First-principles data

low-density a-InGaZnO<sub>4</sub> model with ρ = 4.75 g·cm⁻³, O atom (neighbours Zn at 1.89 Å (which has 3 O), Ga at 1.92 Å (4 O), Ga at 2.13 Å (5 O), In at 2.22 Å (5 O); 1.81 Å from the defect) at an O vacancy (charge +2; the missing O was bonded to 1 In, 1 Ga and 2 Zn; nearest metals Zn at 2.0 Å, Ga at 2.1 Å, Zn at 2.1 Å, In at 2.9 Å and Zn at 3.1 Å) by LAK on r²SCAN geometries (remark: such values missed their lab check; a learned potential made the glass) → nuclear quadrupole coupling constant C_Q of ¹⁷O -1.78 MHz, quadrupole asymmetry parameter η 0.76